Within rev-vdW-DF2, TiSi2(131) (C54 structure) with mixed Si/Ti termination and subsurface interstitial F (axes a < b < c, the most weakly bound atom of an adsorbed layer of 9.5 F atoms/nm² (7 per cell), with the others left on the surface, most stable site up to 2.15 Å deep) (remark: metastable, as a structure with a displaced host atom lies over 1 eV lower) is found to have a z(F) − z(top atoms of clean surface) of -1.44 Å, a closest fluorine–silicon contact distance of 1.84 Å, a closest fluorine–titanium contact distance of 2.09 Å, a nearest-neighbor F–F distance between this atom and the rest of the layer of 3.83 Å and a net charge on fluorine (Bader partitioning) of -0.94 e.
the transition state for diffusion of F into the Ni-terminated δ-Ni2Si(100) surface (axes b < a < c, the most weakly bound atom of an adsorbed layer of 9.6 F atoms/nm² (5 per cell), with the others left on the surface, between its most stable site on the surface and that up to 2.15 Å deep) was studied in rev-vdW-DF2 (remark: the layer reconstructs the surface, and other reconstructions may be lower; the saddle leads to a state with another adatom moved), where its z(F) − z(top atoms of clean surface) equals -1.70 Å, its closest fluorine–nickel contact distance equals 2.23 Å, its closest fluorine–silicon contact distance equals 2.30 Å, its nearest-neighbor F–F distance between this atom and the rest of the layer equals 3.92 Å and its net charge on fluorine (Bader partitioning) equals -0.75 e.